DFT results

Q: What does DFT (PBE) give for monoclinic MnCoNi6 [No. 12] (-1% (001) biaxial strain)?
A: The longest Co bond length in the first coordination shell is 2.497 angstrom and the out-of-plane strain normal to (001) is 0.949 %.